amorphous HfO2 with 6.7 OH per nm², etch step *Hf + *OH + HCl(g) → *Hf-Cl + H2O(g) (HCl turning OH into H2O), 1.19 nm² cell; ωB97M-V//r²SCAN+rVV10 (remark: not checked against measurements; a barrierless path may exist; a higher saddle may lie on the way; a lower path may exist; one patch of a glass that a learned potential made; the saddle covers only a later part of the step; the saddle covers only part of the step); activation energy of the reverse reaction, measured from the adsorbed products 0.15 eV